{"compound": "RhPt8", "space_group": "I4/mmm", "system": "+1.5% [001] uniaxial strain", "method": "HSEsol", "average DOS within approximately ±0.2 eV of the Fermi level [states/eV per atom]": 1.450}
{"compound": "Pt5SnSb", "space_group": "P4/mmm", "method": "GGA-PBEsol", "average DOS within approximately ±0.2 eV of the Fermi level [states/eV per atom]": 0.434}
{"compound": "Mg2Be2ZnTe5", "space_group": "R3m", "system": "at 1 GPa", "method": "GGA-PBEsol", "average DOS within approximately ±0.2 eV of the Fermi level [states/eV per atom]": 0.248}
{"compound": "CrPt2", "space_group": "Immm", "method": "r2SCAN+rVV10", "remark": "not the ground state; doubtful", "average DOS within approximately ±0.2 eV of the Fermi level [states/eV per atom]": 0.824, "mean Fermi speed [10⁵ m/s]": 3.809}
{"compound": "InPd6Te", "space_group": "P4/mmm", "system": "-1% [110] uniaxial strain", "method": "optB86b-vdW", "average DOS within approximately ±0.2 eV of the Fermi level [states/eV per atom]": 0.542}
{"compound": "UNiSn2", "space_group": "P4/nmm", "method": "AM05", "remark": "not the ground state", "average DOS within approximately ±0.2 eV of the Fermi level [states/eV per atom]": 1.899, "near-EF spin polarization [%]": 46.48, "maximum atom-resolved spin moment [Bohr magnetons]": 1.364}
{"compound": "TiNb2Cu", "space_group": "P4mm", "method": "r2SCAN+rVV10", "average DOS within approximately ±0.2 eV of the Fermi level [states/eV per atom]": 0.898, "mean Fermi speed [10⁵ m/s]": 3.566}
{"compound": "Ba2Ga3Al4Ge", "space_group": "P-4m2", "system": "+3% biaxial strain in the (001) plane", "method": "HSE03", "average DOS within approximately ±0.2 eV of the Fermi level [states/eV per atom]": 0.232, "average in-plane normal stress (+ tensile, − compressive) [GPa]": 2.896}
{"compound": "Nb4B2GeSe", "space_group": "P-6m2", "system": "in the Nb4B2SnSe lattice", "method": "MS-PBEl", "average DOS within approximately ±0.2 eV of the Fermi level [states/eV per atom]": 0.382}
{"compound": "Ir2Ni2GeSi", "space_group": "P4mm", "method": "GGA-PBEsol", "average DOS within approximately ±0.2 eV of the Fermi level [states/eV per atom]": 0.857, "GH [GPa]": 59.80, "Young's modulus (Voigt–Reuss–Hill average) [GPa]": 166.1, "elastic constant C11 [GPa]": 298.5, "elastic constant C12 [GPa]": 220.0, "elastic constant C13 [GPa]": 204.8}
{"compound": "CoPtNiSi6", "space_group": "P3m1", "method": "WC", "average DOS within approximately ±0.2 eV of the Fermi level [states/eV per atom]": 0.187}
{"compound": "ZrAl2N", "space_group": "Cmmm", "system": "in the ZrTi2N lattice", "method": "HSE", "average DOS within approximately ±0.2 eV of the Fermi level [states/eV per atom]": 0.372, "mean Fermi speed [10⁵ m/s]": 6.554}
{"compound": "Ag2CuAl2", "space_group": "I4/mmm", "method": "r²SCAN", "average DOS within approximately ±0.2 eV of the Fermi level [states/eV per atom]": 0.270}
{"compound": "C15 TaCo2", "space_group": "Fd-3m", "method": "WC", "average DOS within approximately ±0.2 eV of the Fermi level [states/eV per atom]": 1.457, "near-EF spin polarization [%]": -20.68, "maximum atom-resolved spin moment [Bohr magnetons]": 0.346}
{"compound": "W4CuAgGa2", "space_group": "Pm", "system": "(001)-plane biaxial strain: +3%, cell clamped out of plane", "method": "optPBE-vdW", "average DOS within approximately ±0.2 eV of the Fermi level [states/eV per atom]": 0.443}
{"compound": "AgCu2Sn4", "space_group": "R-3m", "method": "DFT-LDA", "average DOS within approximately ±0.2 eV of the Fermi level [states/eV per atom]": 0.387}